With LDA on r²SCAN+rVV10 geometries, we obtain for an unsupported 8-cation-layer (101) slab cleaved from ferroelectric o-ZrO2 (Pca21) (polar axis c, at +1.5% biaxial strain, with 1 × (OH⁻ added on the positive face and H⁺ added on the negative face) per 38 Å² cell) (remark: not checked against measurements; the bare film is only metastable) a H2O uptake energy of the bare film, normalised to the number of charge pairs placed on its faces (negative if favourable) of -2.962 eV.
With one-shot HSE06 on r²SCAN+rVV10 orbitals and geometries, we obtain for a free-standing (101) film of 5 cation layers cut from tetragonal (P42/nmc) HfO2 (indexed on a 3.6 × 3.6 × 5.2 Å cell, with 1 HF taken up on each face per 45 Å² cell) (remark: not checked against measurements; the bare film is only metastable) a mean HF uptake energy per molecule, relative to the adsorbate-free film (negative if downhill) of -2.271 eV.